DFT results

trigonal IrPd3 [No. 164], (10-10) facet, 4.7 Å film; rVV10; electronic DOS in a window of about ±0.2 eV centered on the Fermi energy 1.385 states/eV per atom
tetragonal MgZnO2 [No. 123], (110) facet, 4.2 Å film; revPBE; specific surface energy 0.81 J/m²
monoclinic CoPtSi2 [No. 4], (001) facet, 14.1 Å film; PBEsol; work function 5.05 eV
1T-HfSe2 [P-3m1], neutral Cu interstitial, 27-atom cell; LDA (remark: doubtful); total magnetization of the cell 0.000 Bohr magnetons; highest spin moment of any atom 0.000 Bohr magnetons
GaSe, neutral Ga vacancy in a sheet, 36-atom cell; PBEsol+D3 (remark: doubtful); total magnetization of the cell 0.008 Bohr magnetons; highest spin moment of any atom 0.000 Bohr magnetons
tetragonal CsNaAu2 [No. 123]; PBE; mean atomic volume 30.9 Å³ per atom
rhombohedral Cd3Hg2S5 [No. 160], neutral S-on-Hg antisite (site 2 of 2), 30-atom cell, from the pure elements; r²SCAN; formation energy 2.31 eV
AsPN2F4 [Cm], C substituting for N (site 1 of 2), 1 in 6; HSE06@PBE (remark: doubtful); calculated largest Eg near the Fermi energy 2.459 eV
trigonal BeZn5O6 [No. 157]; PBE; harmonic mean of the directional hole effective masses 0.674 mₑ; shear modulus (VRH average) 50.94 GPa; E_Hill 136.2 GPa; maximum phonon frequency at Γ (simulation cell) 666.6 cm^-1; mixing energy relative to BeO and ZnO in the P63mc structure 29.94 meV atom⁻¹; ν (Hill average) 0.337
In2GaAl2P5 [Cm], neutral In-on-Al antisite (site 1 of 2), 30-atom cell; LAK; calculated largest Eg near the Fermi energy 2.290 eV; calculated highest occupied to lowest unoccupied eigenvalue gap 2.290 eV
trigonal LaY3O6 [No. 156], neutral La-on-Y antisite (site 3 of 3), 30-atom cell, from the pure elements; r²SCAN+rVV10; formation energy 0.47 eV
monoclinic Co4Pd3 [No. 12]; optB86b-vdW; magnetization M 1.13 Bohr magnetons per atom